Calculated properties

Calculations on hexagonal tungsten bronze-type aluminum fluoride with DD-RSH-CAM yield a calculated excess of the smallest direct bandgap over the fundamental bandgap at the DD-RSH-CAM level of 0.00 eV.
Calculations on yttrium calcium oxyborate [Cm, #8] with DD-RSH-CAM with spin-orbit coupling yield a calculated excess of the smallest direct bandgap over the fundamental bandgap at the DD-RSH-CAM level of 0.00 eV.
Calculations on Si(SO4)2 [C2/c, #15] with DD-RSH-CAM yield a calculated excess of the smallest direct bandgap over the fundamental bandgap at the DD-RSH-CAM level of 0.10 eV.
With DD-RSH-CAM with spin-orbit coupling, we obtain for silver ditungstate [P-1, #2] a calculated excess of the smallest direct bandgap over the fundamental bandgap at the DD-RSH-CAM level of 0.11 eV.
With DD-RSH-CAM with spin-orbit coupling, we obtain for Zn2VIO7 [Pc, #7] a calculated excess of the smallest direct bandgap over the fundamental bandgap at the DD-RSH-CAM level of 0.00 eV.
With DD-RSH-CAM with spin-orbit coupling, we obtain for double perovskite tricalcium tungstate a calculated excess of the smallest direct bandgap over the fundamental bandgap at the DD-RSH-CAM level of 0.19 eV.
Calculations on thallium pentasulfide [P212121, #19] with DD-RSH-CAM with spin-orbit coupling yield a calculated excess of the smallest direct bandgap over the fundamental bandgap at the DD-RSH-CAM level of 0.11 eV.
Calculations on CuMg2InS4 [Pmn21, #31] with DD-RSH-CAM with spin-orbit coupling yield a calculated excess of the smallest direct bandgap over the fundamental bandgap at the DD-RSH-CAM level of 0.00 eV.
With DD-RSH-CAM with spin-orbit coupling, we obtain for Al2WO6 [P42/mnm, #136] a calculated excess of the smallest direct bandgap over the fundamental bandgap at the DD-RSH-CAM level of 0.00 eV.
With DD-RSH-CAM with spin-orbit coupling, we obtain for tetragonal hafnium oxide a calculated excess of the smallest direct bandgap over the fundamental bandgap at the DD-RSH-CAM level of 0.07 eV.
Calculations on Ca6N3I2Cl [P-3m1, #164] with DD-RSH-CAM with spin-orbit coupling yield a calculated excess of the smallest direct bandgap over the fundamental bandgap at the DD-RSH-CAM level of 0.00 eV.
Calculations on NaGeTaO5 [C2/c, #15] with DD-RSH-CAM with spin-orbit coupling yield a calculated excess of the smallest direct bandgap over the fundamental bandgap at the DD-RSH-CAM level of 0.00 eV.
Calculations on MgGa2SiN4 [I-42m, #121] with DD-RSH-CAM with spin-orbit coupling yield a calculated excess of the smallest direct bandgap over the fundamental bandgap at the DD-RSH-CAM level of 0.17 eV.
With DD-RSH-CAM with spin-orbit coupling, we obtain for RaGe7N10 [Pc] a calculated excess of the smallest direct bandgap over the fundamental bandgap at the DD-RSH-CAM level of 0.07 eV.
Calculations on silicon disulfide [P21/c, #14] with DD-RSH-CAM yield a calculated excess of the smallest direct bandgap over the fundamental bandgap at the DD-RSH-CAM level of 0.00 eV.
Calculations on Al5C3N [P63/mmc] with DD-RSH-CAM yield a calculated excess of the smallest direct bandgap over the fundamental bandgap at the DD-RSH-CAM level of 0.77 eV.
With DD-RSH-CAM with spin-orbit coupling, we obtain for SrMg3GeN4 [Cm] a calculated excess of the smallest direct bandgap over the fundamental bandgap at the DD-RSH-CAM level of 0.02 eV.
Calculations on potassium tungstate [C2/m, #12] with DD-RSH-CAM with spin-orbit coupling yield a calculated excess of the smallest direct bandgap over the fundamental bandgap at the DD-RSH-CAM level of 0.22 eV.
With DD-RSH-CAM, we obtain for TiS2 [Pnma] a calculated excess of the smallest direct bandgap over the fundamental bandgap at the DD-RSH-CAM level of 0.00 eV.
With DD-RSH-CAM with spin-orbit coupling, we obtain for Ag2ZnIn2S5 [Cm, #8] a calculated excess of the smallest direct bandgap over the fundamental bandgap at the DD-RSH-CAM level of 0.00 eV.
With DD-RSH-CAM with spin-orbit coupling, we obtain for La3InTe6 [Cmc21, #36] a calculated excess of the smallest direct bandgap over the fundamental bandgap at the DD-RSH-CAM level of 0.16 eV.
Calculations on BiAl(BO3)2 [R-3, #148] with DD-RSH-CAM with spin-orbit coupling yield a calculated excess of the smallest direct bandgap over the fundamental bandgap at the DD-RSH-CAM level of 0.16 eV.
With DD-RSH-CAM with spin-orbit coupling, we obtain for Ga5As3S3 [Cm, #8] a calculated excess of the smallest direct bandgap over the fundamental bandgap at the DD-RSH-CAM level of 0.00 eV.
Calculations on SrMg3SnN4 [Cm, #8] with DD-RSH-CAM with spin-orbit coupling yield a calculated excess of the smallest direct bandgap over the fundamental bandgap at the DD-RSH-CAM level of 0.01 eV.
Calculations on dicalcium uranate [C2/c, #15] with DD-RSH-CAM with spin-orbit coupling yield a calculated excess of the smallest direct bandgap over the fundamental bandgap at the DD-RSH-CAM level of 0.03 eV.
With DD-RSH-CAM with spin-orbit coupling, we obtain for Ca6N3I2Br [P-3m1] a calculated excess of the smallest direct bandgap over the fundamental bandgap at the DD-RSH-CAM level of 0.00 eV.
Calculations on magnesium zirconate [R3c, #161] with DD-RSH-CAM with spin-orbit coupling yield a calculated excess of the smallest direct bandgap over the fundamental bandgap at the DD-RSH-CAM level of 0.00 eV.
Calculations on Ca2Ge3O8 [C2/m] with DD-RSH-CAM with spin-orbit coupling yield a calculated excess of the smallest direct bandgap over the fundamental bandgap at the DD-RSH-CAM level of 0.31 eV.
Calculations on Rb2InTe2 [P21/c, #14] with DD-RSH-CAM with spin-orbit coupling yield a calculated excess of the smallest direct bandgap over the fundamental bandgap at the DD-RSH-CAM level of 0.45 eV.
Calculations on cesium tribromide [Pnma, #62] with DD-RSH-CAM with spin-orbit coupling yield a calculated excess of the smallest direct bandgap over the fundamental bandgap at the DD-RSH-CAM level of 0.06 eV.
With DD-RSH-CAM with spin-orbit coupling, we obtain for RbLaSi(CN2)4 [I-4, #82] a calculated excess of the smallest direct bandgap over the fundamental bandgap at the DD-RSH-CAM level of 0.15 eV.
With DD-RSH-CAM with spin-orbit coupling, we obtain for bismuth tantalate [P-1, #2] a calculated excess of the smallest direct bandgap over the fundamental bandgap at the DD-RSH-CAM level of 0.01 eV.